Calculated properties

DFT-r2SCAN gives Hf2MnZn (space group P4/mmm) a nearest-neighbour bond length d(Hf–Mn) of 2.72 Å and a nearest-neighbour bond length d(Hf–Zn) of 2.86 Å.
DFT-r2SCAN predicts that orthorhombic La$_2$OS$_2$ (space group #72) has a nearest-neighbour bond length d(La–O) of 2.38 Å and a nearest-neighbour bond length d(La–S) of 2.91 Å.
r2SCAN+rVV10 predicts that orthorhombic Ba$_3$Sb (space group #62) has a nearest-neighbour bond length d(Ba–Sb) of 3.54 Å.
r2SCAN+U gives orthorhombic Ag$_2$MgFeF$_7$ (space group #74) a nearest-neighbour bond length d(Fe–F) of 1.93 Å, a nearest-neighbour bond length d(Mg–F) of 1.95 Å and a nearest-neighbour bond length d(Ag–F) of 2.35 Å.
DFT-r2SCAN gives tetragonal Zr$_4$VRu$_5$ (space group #123) a nearest-neighbour bond length d(V–Ru) of 2.68 Å and a nearest-neighbour bond length d(Zr–Ru) of 2.80 Å.
DFT-r2SCAN predicts that tetragonal Sr$_2$Pd$_3$Ga$_4$Al (space group #115) has a nearest-neighbour bond length d(Pd–Ga) of 2.55 Å, a nearest-neighbour bond length d(Ga–Al) of 2.60 Å and a nearest-neighbour bond length d(Sr–Ga) of 3.30 Å.
DFT-r2SCAN predicts that Er3Pt2Ga9 (space group Immm) has a shortest Ga–Ga distance of 2.47 Å, a nearest-neighbour bond length d(Pt–Ga) of 2.53 Å and a nearest-neighbour bond length d(Er–Ga) of 2.99 Å.
DFT-r2SCAN predicts that TaPdAu2 (space group P21/m) has a nearest-neighbour bond length d(Ta–Pd) of 2.68 Å, a shortest Au–Au distance of 2.82 Å and a nearest-neighbour bond length d(Ta–Au) of 2.82 Å.
r2SCAN+rVV10 gives KMnThS3 (space group Cmcm) a nearest-neighbour bond length d(Mn–S) of 2.37 Å, a nearest-neighbour bond length d(Th–S) of 2.81 Å and a nearest-neighbour bond length d(K–S) of 3.21 Å.
DFT-r2SCAN predicts that MoCo2Rh (space group Amm2) has a nearest-neighbour bond length d(Mo–Co) of 2.53 Å and a nearest-neighbour bond length d(Co–Rh) of 2.57 Å.
DFT-r2SCAN predicts that hexagonal NaSrPt$_6$B$_2$ (space group #191) has a nearest-neighbour bond length d(Pt–B) of 2.18 Å and a nearest-neighbour bond length d(Na–Sr) of 2.81 Å.
DFT-r2SCAN predicts that monoclinic Y$_2$Bi$_2$O$_7$ (space group #4) has a nearest-neighbour bond length d(Bi–O) of 2.05 Å and a nearest-neighbour bond length d(Y–O) of 2.16 Å.
DFT-r2SCAN predicts that rhombohedral Pd$_3$ZnIn$_3$ (space group #166) has a nearest-neighbour bond length d(Pd–In) of 2.75 Å and a nearest-neighbour bond length d(Pd–Zn) of 2.75 Å.
DFT-r2SCAN predicts that monoclinic FeCo$_2$Pt$_8$ (space group #12) has a nearest-neighbour bond length d(Co–Pt) of 2.64 Å and a nearest-neighbour bond length d(Fe–Pt) of 2.70 Å.
DFT-r2SCAN gives La3Mg2Pt3 (space group P63/mcm) a nearest-neighbour bond length d(La–Pt) of 2.86 Å and a shortest Mg–Mg distance of 3.01 Å.
DFT-r2SCAN gives Mg3TiRh4 (space group P4/mmm) a nearest-neighbour bond length d(Mg–Rh) of 2.64 Å and a nearest-neighbour bond length d(Ti–Rh) of 2.64 Å.
r2SCAN+rVV10 predicts that trigonal Ba$_3$Pd$_6$Sb$_2$As (space group #164) has a nearest-neighbour bond length d(Pd–As) of 2.39 Å, a nearest-neighbour bond length d(Pd–Sb) of 2.63 Å and a nearest-neighbour bond length d(Ba–Pd) of 3.27 Å.
r2SCAN+rVV10 predicts that orthorhombic Cs$_2$HgSn$_3$S$_8$ (space group #19) has a nearest-neighbour bond length d(Sn–S) of 2.35 Å, a nearest-neighbour bond length d(Hg–S) of 2.55 Å and a nearest-neighbour bond length d(Cs–S) of 3.53 Å.
DFT-r2SCAN predicts that tetragonal Zr$_2$Ni$_2$GaSb (space group #122) has a nearest-neighbour bond length d(Zr–Ni) of 2.55 Å, a nearest-neighbour bond length d(Ni–Ga) of 2.60 Å and a nearest-neighbour bond length d(Ni–Sb) of 2.60 Å.
DFT-r2SCAN predicts that tetragonal Ti$_2$MnRh$_2$CuAl$_2$ (space group #115) has a nearest-neighbour bond length d(Ti–Mn) of 2.56 Å, a nearest-neighbour bond length d(Ti–Rh) of 2.56 Å, a nearest-neighbour bond length d(Mn–Al) of 2.59 Å, a nearest-neighbour bond length d(Rh–Al) of 2.59 Å and a nearest-neighbour bond length d(Cu–Al) of 2.61 Å.
DFT-r2SCAN predicts that cubic Ta$_3$Fe$_3$N (space group #227) has a nearest-neighbour bond length d(Ta–N) of 2.15 Å and a shortest Fe–Fe distance of 2.45 Å.
r2SCAN+rVV10 gives hexagonal K$_2$Na$_4$BiSb (space group #187) a nearest-neighbour bond length d(Na–Sb) of 3.09 Å, a nearest-neighbour bond length d(Na–Bi) of 3.13 Å, a nearest-neighbour bond length d(K–Bi) of 3.36 Å and a nearest-neighbour bond length d(K–Sb) of 3.36 Å.
DFT-r2SCAN gives tetragonal La$_4$Rh$_2$Pd (space group #122) a nearest-neighbour bond length d(La–Rh) of 2.79 Å and a nearest-neighbour bond length d(La–Pd) of 2.93 Å.
r2SCAN+rVV10 predicts that monoclinic FrRbTe$_5$ (space group #8) has a shortest Te–Te distance of 2.79 Å, a nearest-neighbour bond length d(Rb–Te) of 3.81 Å and a nearest-neighbour bond length d(Fr–Te) of 3.83 Å.
DFT-r2SCAN gives monoclinic IrP$_2$ (space group #14) a shortest P–P distance of 2.22 Å and a nearest-neighbour bond length d(Ir–P) of 2.33 Å.
DFT-r2SCAN predicts that Y2MgIn (space group Fm-3m) has a nearest-neighbour bond length d(Y–In) of 3.26 Å and a nearest-neighbour bond length d(Y–Mg) of 3.26 Å.
DFT-r2SCAN gives hexagonal Y$_5$Tl$_3$ (space group #193) a nearest-neighbour bond length d(Y–Tl) of 3.15 Å.
DFT-r2SCAN predicts that tetragonal YPtAuGa$_2$ (space group #129) has a nearest-neighbour bond length d(Pt–Ga) of 2.41 Å, a nearest-neighbour bond length d(Au–Ga) of 2.59 Å and a nearest-neighbour bond length d(Y–Pt) of 3.22 Å.
DFT-r2SCAN predicts that Fe2RhSi (space group F-43m) has a shortest Fe–Fe distance of 2.50 Å, a nearest-neighbour bond length d(Fe–Rh) of 2.50 Å and a nearest-neighbour bond length d(Fe–Si) of 2.50 Å.
DFT-r2SCAN predicts that Ti2FeIr2CuAl2 (space group P-4m2) has a nearest-neighbour bond length d(Ti–Fe) of 2.59 Å, a nearest-neighbour bond length d(Ti–Ir) of 2.59 Å, a nearest-neighbour bond length d(Cu–Al) of 2.61 Å, a nearest-neighbour bond length d(Fe–Al) of 2.61 Å and a nearest-neighbour bond length d(Ir–Al) of 2.61 Å.
DFT-r2SCAN predicts that orthorhombic Ca$_6$Ni$_2$Sn (space group #71) has a shortest Ni–Ni distance of 2.29 Å, a nearest-neighbour bond length d(Ca–Ni) of 2.90 Å and a nearest-neighbour bond length d(Ca–Sn) of 3.20 Å.
DFT-r2SCAN gives orthorhombic MnCuGaAl (space group #47) a nearest-neighbour bond length d(Cu–Al) of 2.63 Å and a nearest-neighbour bond length d(Mn–Ga) of 2.63 Å.